First-principles data

low-density amorphous InGaZnO4 (4.75 g/cm³), O atom (bonded to 1 In, 1 Ga and 1 Zn; 3.62 Å from the defect) at an O vacancy holding one H (charge +1; as H on metal; the missing O was bonded to 3 In; nearest metals In at 2.2 Å, In at 2.2 Å, In at 3.0 Å, Zn at 3.2 Å and In at 3.7 Å) / r²SCAN (remark: not checked against measurements; a learned potential made the glass; without the cell's charged background, about 0.2 eV higher per unit of positive charge; with the core hole its sign may differ) / initial-state O 1s binding energy relative to the average for oxygen in the defect-free film: 0.41 eV / initial-state ΔBE(O 1s) vs. the same atom without the defect: 0.07 eV
RuO(dmpd) adsorbed on Ru(0001), dmpd: 2,4-dimethylpentadienyl / rev-vdW-DF2 (remark: this method missed its lab check) / formation energy taking Ru(s), CH4(g), H2O(g) and H2(g) as the reference states: 5.21 eV
bare, unpassivated (0001) surface of the α polymorph of Al2O3, C atom (bonded to 2 H, N and C; one of 4 alike) of intact adsorbed Zr(NEtMe)4, surface concentration Γ = 0.73 nm⁻² / HSE06 ΔSCF on r2SCAN+rVV10 geometries (remark: not checked against measurements) / core-level C 1s binding-energy shift (relative to C bonded to 2 H, N and C in gaseous Zr(NEtMe)4): -0.21 eV
amorphous HfO2 with 6.7 F per nm², ligand transfer F* + SiHCl(CH3)2 → Cl* + SiHF(CH3)2, which hands Cl to a top Hf atom (originally bonded to 5 F and 1 O), 1.19 nm² cell / transition-state theory on rev-vdW-DF2//r2SCAN+rVV10 (remark: r2SCAN+rVV10 missed its lab check on barriers; a higher saddle may lie on the way; one patch of a glass that a learned potential made; the barrier may be largely the molecule's release from another site; the surface is metastable, as it has a lower form) / common logarithm of the reaction frequency per free site in s⁻¹ at 150 °C, gas supplied at 1 Torr: -2.6 / common logarithm of the reaction frequency per free site in s⁻¹ at 250 °C, gas supplied at 1 Torr: -2.0 / common logarithm of the reaction frequency per free site in s⁻¹ at 350 °C, gas supplied at 1 Torr: -1.6 / log10 of the kinetic constant in s⁻¹ for the adsorbed molecule passing over the barrier at 150 °C: 0.0 / log10 of the kinetic constant in s⁻¹ for the adsorbed molecule passing over the barrier at 250 °C: 2.3 / log10 of the kinetic constant in s⁻¹ for the adsorbed molecule passing over the barrier at 350 °C: 3.9
diamond cubic Si in Fd-3m, Zn on Si's site next to interstitial Cu, charge +1, spin 1, about C3v symmetry, nucleus: Si with 4 Si at 2.35 to 2.38 Å and 1 Cu at 2.55 Å, 2.35 Å from the atom with the most spin, mean of 3 alike / r2SCAN on HSE06 geometries (remark: the ground state is unsure; probably depends on the cell's size) / atomic spin population (Voronoi partitioning): 0.009 electrons
SiO2(0001) α-quartz slab, initially clean with siloxane termination, following replacement of oxygen by chlorine (7.0 O nm⁻², 2 Cl for each), cell area 1.44 nm² / r2SCAN+rVV10 (remark: a rebuilt layer, which a real surface needn't reach) / average Bader charge, before surface modification, on surface Si atoms that receive 1 added Cl: 3.35 e / mean net atomic charge (Bader) after modification, surface Si with 1 added Cl neighbors: 3.29 e / average initial length of the Si–O back bonds left unbroken by the modification, for surface Si atoms that bond to 1 added Cl: 1.615 Å / ⟨d(Si–O)⟩ of the intact back bonds after modification for surface Si bonded to 1 of the added Cl atoms: 1.623 Å
reaction IrCp(CO)2* → Ir(cyclo[CCHCHCHCH])(CO)2* + H* on Ir(111) / rev-vdW-DF2 (remark: this method missed its lab check) / Ea from the adsorbed reactant: 0.69 eV / TS energy vs. gas-phase reactant: -2.86 eV